Simulation summary

[r2SCAN+rVV10] dicobalt hexacarbonyl tert-butylacetylene adsorbed on a free sheet of graphene, associative (non-dissociative) adsorption at 0.77 nm⁻² (remark: not checked against measurements): energy of adsorption, negative when adsorption is favorable = -0.75 eV
[optB88-vdW//rev-vdW-DF2] Si3H8 adsorbed on Ru/Si-terminated CsCl-type RuSi(110) precovered with 1.2 dmbd per nm², 1.7 nm² cell, dmbd: 2,3-dimethylbutadiene (remark: the same calculation in rev-vdW-DF2 missed its lab check on clean surfaces; an adsorbate has partly split; it may split as it lands): Ead (negative = bound) = -3.29 eV
[rev-vdW-DF2] RuF3/Al-terminated RuAl(100) with an I precoverage of 4.7 nm⁻², periodic surface cell of 1.07 square nanometres (remark: this method missed its lab check on clean surfaces): Ead (negative = bound) = -6.56 eV
[RPBE//rev-vdW-DF2] CH3Cl adsorbed on the Si-terminated Mo3Si(110) surface (remark: the same calculation in rev-vdW-DF2 missed its lab check): Ead (negative = bound) = 0.08 eV, formation energy w.r.t. CH4(g) + HCl(g) + H2(g) = 1.02 eV